## α-cristobalite SiO2(101) surface with 4.9 single silanol groups per nm², band of the skeletal bend at N bonded to two C and Si (mixed with the rock of CH3 bonded to C; one mode per cell) at the reacting site after the step O-SiMe3* + SiH2(NEt2)2 → O-SiH2(NEt2)* + SiMe3(NEt2) (earlier: SiMe3(NMe2) binds at O-H and loses NMe2 as HNMe2), A_cell = 1.6 nm²
r²SCAN+rVV10 results
remark: not checked against measurements; the product may have lower forms; less sure, as it couples to atoms that were held
integrated IR absorption intensity per cell, polarised along the surface normal: 14 km/mol